Simulation summary

Q: What does DFT-PBEsol give for Hf2S2SeTe (P21/m)?
A: The enthalpy of formation is -1.33 eV per atom.

Q: What does DFT (r2SCAN) give for tetragonal Cu5In4 (I4/mmm, No. 139)?
A: The enthalpy of formation is 0.10 eV per atom.

Task: estimate the PET-OMat-S (machine-learned potential) result for orthorhombic Cu3Te2 (Cmcm, No. 63).
Answer: enthalpy of formation 0.03 eV per atom

Task: estimate the PET-OMat-S (machine-learned potential) result for triclinic ordered Zr5Mo0.5W0.5 (P-1, No. 2).
Answer: enthalpy of formation 0.05 eV per atom

Q: What does PET-MAD-S 1.6 (machine-learned potential) give for cubic FrKScAgCl6 (F-43m, No. 216)?
A: The enthalpy of formation is -2.07 eV per atom.

Task: estimate the rMS-RPBEl result for Sr2PtAg (R3m) (remark: doubtful: it includes the strain energy of another functional's geometry).
Answer: enthalpy of formation -0.41 eV per atom

Q: What does DFT (r2SCAN) give for tetragonal CuZrF6 (I4/m, No. 87)?
A: The enthalpy of formation is -3.18 eV per atom.

Task: estimate the DFT-PBEsol result for trigonal ordered Cs1.5Rb1.5Bi (P3m1, No. 156).
Answer: enthalpy of formation -0.37 eV per atom

Task: estimate the PET-OMat-S (machine-learned potential) result for hexagonal CoPb8 (P-62m, No. 189).
Answer: enthalpy of formation 0.09 eV per atom

Q: What does DFT-PBEsol give for Co2GaGe (Fm-3m)?
A: The enthalpy of formation is -0.24 eV per atom.

Task: estimate the DFT-PBEsol result for monoclinic ordered Mg0.4Cd0.4Zn0.2O (Cm, No. 8).
Answer: enthalpy of formation -1.77 eV per atom

Task: estimate the RPA@r2SCAN result for rhombohedral Ta2NbB6 (R-3m, No. 166).
Answer: enthalpy of formation -0.69 eV per atom

Task: estimate the SCAN result for orthorhombic RbScGaF7 (Imma, No. 74) (remark: doubtful: it includes the strain energy of another functional's geometry).
Answer: enthalpy of formation -3.47 eV per atom

Task: estimate the DFT (r2SCAN) result for orthorhombic Ti3Rh5Al4 (Pmm2, No. 25) (remark: doubtful: it includes the strain energy of another functional's geometry).
Answer: enthalpy of formation -0.83 eV per atom

Q: What does DFT-PBEsol give for Ba4RhP (C2/m)?
A: The enthalpy of formation is -0.46 eV per atom.

Q: What does SCAN give for tetragonal La2RhNiB2N2 (P-4m2, No. 115)?
A: The enthalpy of formation is -1.22 eV per atom.

Q: What does DFT-PBEsol give for Mg2TiAu2Ga2 (R-3m)?
A: The enthalpy of formation is -0.44 eV per atom.

Q: What does MS1 give for cubic TlCaF3 (Pm-3m, No. 221)?
A: The enthalpy of formation is -3.00 eV per atom.

Task: estimate the r2SCAN+rVV10 result for orthorhombic WRu2Co (Pmm2, No. 25).
Answer: enthalpy of formation 0.05 eV per atom

Q: What does DFT (LDA) give for rhombohedral SnSi8C (R3m, No. 160) (remark: doubtful: it includes the strain energy of another functional's geometry)?
A: The enthalpy of formation is 0.29 eV per atom.

Task: estimate the hybrid DFT (HSE06) result for rhombohedral Ba2IrAl (R3m, No. 160).
Answer: enthalpy of formation -0.42 eV per atom

Q: What does vdW-DF2 give for tetragonal Cu3AgIn5 (I-4m2, No. 119) (remark: doubtful: it includes the strain energy of another functional's geometry)?
A: The enthalpy of formation is 0.15 eV per atom.

Q: What does DFT (LDA) give for orthorhombic GeS (Pnma, No. 62) (remark: doubtful: it relaxed to a cell whose proportions differ from the given one's by over 8%)?
A: The enthalpy of formation is -0.38 eV per atom.
In the lab, it shows a formation enthalpy of -69 kJ/mol (298 K).

Task: estimate the DFT-PBEsol result for trigonal Pt2NiCuAl6 (P3m1, No. 156).
Answer: enthalpy of formation -0.70 eV per atom

Q: What does DFT (r2SCAN) give for cubic Sc3In (Pm-3m, No. 221)?
A: The enthalpy of formation is -0.35 eV per atom.

Task: estimate the BLYP result for orthorhombic SnPb2STe2 (Imm2, No. 44) (remark: doubtful: it includes the strain energy of another functional's geometry).
Answer: enthalpy of formation -0.44 eV per atom

Task: estimate the SevenNet-l3i5 (machine-learned potential) result for monoclinic NiAu6In2 (C2/m, No. 12).
Answer: enthalpy of formation -0.11 eV per atom

Task: estimate the DFT (LDA) result for In2PdHg2Cl8 (C2/m) (remark: doubtful: it includes the strain energy of another functional's geometry).
Answer: enthalpy of formation -0.91 eV per atom

Task: estimate the rMS-RPBEl result for rhombohedral FeB2 (R-3m, No. 166).
Answer: enthalpy of formation -0.09 eV per atom

Task: estimate the DFT-PBEsol result for tetragonal TiRhCoIn (I-4m2, No. 119).
Answer: enthalpy of formation -0.46 eV per atom

Task: estimate the r2SCAN+D3(BJ)-ATM result for cubic YRu (Pm-3m, No. 221).
Answer: enthalpy of formation -0.31 eV per atom

Q: What does DFT (r2SCAN) give for monoclinic ordered Ba0.5Ca0.5TiO3 (Cm, No. 8)?
A: The enthalpy of formation is -3.44 eV per atom.